{"compound": "PbCo2V2O8", "space_group": "I41cd", "method": "r2SCAN+U", "largest sphere-integrated spin magnetic moment [Bohr magnetons]": 2.59, "average spin splitting in the highest 1 eV of occupied states [eV]": 0.022, "average spin splitting in the lowest 1 eV of unoccupied states [eV]": 0.015, "ΔE (lowest non-altermagnetic order minus lowest altermagnetic order) [meV per magnetic atom]": 0.0}
{"compound": "Sr2RhCu6Zn", "space_group": "C2/m", "method": "DFT (r2SCAN)", "mean Bader charge on strontium atoms [e]": 1.39, "mean Bader charge on rhodium atoms [e]": -0.88, "mean Bader charge on copper atoms [e]": -0.30, "mean Bader charge on zinc atoms [e]": -0.08}
{"compound": "BaZrPt", "space_group": "P4/nmm", "method": "DFT (r2SCAN)", "calculated electronic band gap E_g with SOC included [eV]": 0.00}
{"compound": "Tl2NiPu3O12", "space_group": "C2/m", "method": "DFT (r2SCAN)", "electron effective mass at 19° from c* [m_0]": 2.4, "electron effective mass along b [m_0]": 2.5, "effective electron mass at 19° to the a direction [m_0]": 27}